Simulation summary

Within r²SCAN, a (110)-oriented surface of erbium pyrosilicate (Er2Si2O7) (space group C2/m) (top layer 2 O, then Er, from the bulk band edges) (remark: 4f levels left out) is found to have a valence band maximum below the vacuum level of 7.30 eV.